DFT results

When Pd2Au5In4 (space group P2/m) is calculated with r²SCAN, the volume is 18.7 Å³ per atom.

When Ba2Ga3Te6O16F5 (space group P4/mbm) is calculated with r²SCAN, the field gradient Vzz (Ba) is 9.20 ×10²¹ V/m², the field gradient's asymmetry (Ba) is 0.47, the quadrupole coupling size (Ba) is 52.5 MHz and the highest NQR line (Ba) is 27.2 MHz.